B2GP-PLYP-D3(BJ)//ωB97X-D3(BJ) predicts that the gas-phase dissociative electron attachment e⁻ + GaBr3 → GaBr2 + Br⁻ (remark: not checked against measurements) has a thermodynamic energy threshold E_thr at 0 K of 0.25 eV.

ωB97M-V//ωB97X-D3(BJ) predicts that the gas-phase dissociative electron attachment e⁻ + TeEtCl → TeCl⁻ + C2H5 (remark: not checked against measurements) has a thermodynamic energy threshold E_thr at 0 K of -0.15 eV.

B2GP-PLYP-D3(BJ)//ωB97X-D3(BJ) gives the gas-phase dissociative ionization e⁻ + ClCO → CO + Cl⁺ + 2 e⁻ (remark: not checked against measurements) a thermodynamic energy threshold E_thr at 0 K of 13.20 eV.

r2SCAN-D4//ωB97X-D3(BJ) predicts that dissociative ionization of gas-phase SnCl(NH2)2 by electron impact to give Sn(NH2)2⁺ + Cl + 2e⁻ (remark: not checked against measurements) has a thermodynamic energy threshold E_thr at 0 K of 10.59 eV.

B2GP-PLYP-D3(BJ)//ωB97X-D3(BJ) predicts that the gas-phase dissociative electron attachment e⁻ + BH2(vinyl) → BH2 + C2H3⁻ (remark: not checked against measurements) has a thermodynamic energy threshold E_thr at 0 K of 4.36 eV.

CCSD(T)//ωB97X-D3(BJ) predicts that the gas-phase ion-pair dissociation e⁻ + SiHFBr → SiHF⁺ + Br⁻ + e⁻ (remark: not checked against measurements) has a thermodynamic energy threshold E_thr at 0 K of 8.82 eV.

B2GP-PLYP-D3(BJ)//ωB97X-D3(BJ) predicts that the gas-phase dissociative electron attachment e⁻ + Se(NEtMe)(OH) → Se(OH) + NEtMe⁻ (remark: not checked against measurements) has a thermodynamic energy threshold E_thr at 0 K of 1.66 eV.

r2SCAN-D4//ωB97X-D3(BJ) predicts that the reaction SiH2(OH2)(g) + e⁻ → SiH2⁻(g) + H2O(g) (remark: not checked against measurements) has a thermodynamic energy threshold E_thr at 0 K of -0.70 eV.

PBE0-D3(BJ)//ωB97X-D3(BJ) predicts that the gas-phase ion-pair formation e⁻ + Cu(O2CH) → Cu⁺ + O2CH⁻ + e⁻ (remark: not checked against measurements) has a thermodynamic energy threshold E_thr at 0 K of 7.98 eV.

ωB97M-V//ωB97X-D3(BJ) predicts that the gas-phase dissociative electron attachment e⁻ + InMe2(NMe3) → InMe(NMe3) + CH3⁻ (remark: not checked against measurements) has a thermodynamic energy threshold E_thr at 0 K of 1.28 eV.

B2GP-PLYP-D3(BJ)//ωB97X-D3(BJ) predicts that I⁻ production by DEA to gas-phase BOI with BO as the neutral fragment (remark: not checked against measurements) has a thermodynamic energy threshold E_thr at 0 K of 0.68 eV.

PBE0-D3(BJ)//ωB97X-D3(BJ) predicts that fragmentation of a free BiI molecule into the Bi⁻ anion and atomic iodine upon electron capture (remark: not checked against measurements) has a thermodynamic energy threshold E_thr at 0 K of 1.11 eV.

r2SCAN-D4//ωB97X-D3(BJ) predicts that the reaction AsHI(g) + e⁻ → AsH⁻(g) + I(g) (remark: not checked against measurements) has a thermodynamic energy threshold E_thr at 0 K of 1.10 eV.

r2SCAN-D4//ωB97X-D3(BJ) gives the gas-phase ion-pair dissociation e⁻ + SnHF → SnF⁺ + H⁻ + e⁻ (remark: not checked against measurements) a thermodynamic energy threshold E_thr at 0 K of 9.15 eV.

PBE0-D3(BJ)//ωB97X-D3(BJ) predicts that dissociative ionization of gas-phase CF2Cl2 by electron impact to give CFCl2⁺ + F + 2e⁻ has a thermodynamic energy threshold E_thr at 0 K of 12.96 eV.

B2GP-PLYP-D3(BJ)//ωB97X-D3(BJ) predicts that the gas-phase dissociative ionization e⁻ + C6F5 → C6F4⁺ (SMILES Fc1c#cc(F)c(F)c1F) + F + 2 e⁻ (parent molecule: pentafluorophenyl radical) (remark: not checked against measurements) has a thermodynamic energy threshold E_thr at 0 K of 13.54 eV.

ωB97M-V//ωB97X-D3(BJ) predicts that the gas-phase ion-pair dissociation e⁻ + MoH2F → MoHF⁺ + H⁻ + e⁻ (remark: not checked against measurements) has a thermodynamic energy threshold E_thr at 0 K of 10.27 eV.

B2GP-PLYP-D3(BJ)//ωB97X-D3(BJ) gives the gas-phase ion-pair formation e⁻ + MnMe2 → MnMe⁺ + CH3⁻ + e⁻ (remark: not checked against measurements) a thermodynamic energy threshold E_thr at 0 K of 9.33 eV.

ωB97M-V//ωB97X-D3(BJ) predicts that the gas-phase dissociative ionization e⁻ + PbOCl2 → PbOCl + Cl⁺ + 2 e⁻ (remark: not checked against measurements) has a thermodynamic energy threshold E_thr at 0 K of 14.54 eV.

PBE0-D3(BJ)//ωB97X-D3(BJ) gives F⁻ production by DEA to gas-phase GeH3F with GeH3 as the neutral fragment (remark: not checked against measurements) a thermodynamic energy threshold E_thr at 0 K of 1.97 eV.

PBE0-D3(BJ)//ωB97X-D3(BJ) predicts that dissociative ionization of gas-phase AsH(OH) by electron impact to give As(OH)⁺ + H + 2e⁻ (remark: not checked against measurements) has a thermodynamic energy threshold E_thr at 0 K of 11.23 eV.

B2GP-PLYP-D3(BJ)//ωB97X-D3(BJ) predicts that the gas-phase EI fragmentation pathway CFBrI2 + e⁻ → CFBrI + I⁺ + 2e⁻ (remark: this method's mean absolute error is over its lab check's limit) has a thermodynamic energy threshold E_thr at 0 K of 12.10 eV.

PBE0-D3(BJ)//ωB97X-D3(BJ) gives the gas-phase ion-pair dissociation e⁻ + GeCl3(NCO) → GeCl2(NCO)⁺ + Cl⁻ + e⁻ (remark: not checked against measurements) a thermodynamic energy threshold E_thr at 0 K of 8.64 eV.

B2GP-PLYP-D3(BJ)//ωB97X-D3(BJ) predicts that the gas-phase ion-pair formation e⁻ + BH3(SMe2) → BH2(SMe2)⁺ + H⁻ + e⁻ (remark: not checked against measurements) has a thermodynamic energy threshold E_thr at 0 K of 9.21 eV.